First-principles data

Q: What does GGA-PBEsol give for NiZnGa (Amm2)?
A: The average DOS within approximately ±0.2 eV of the Fermi level is 0.402 states/eV per atom, the G_Hill is 57.62 GPa, the isotropic Young's modulus in the Voigt–Reuss–Hill (VRH) scheme is 148.7 GPa, the VRH Poisson's ratio is 0.291, the polycrystalline longitudinal sound velocity is 5.155 km/s and the polycrystalline transverse sound velocity is 2.800 km/s.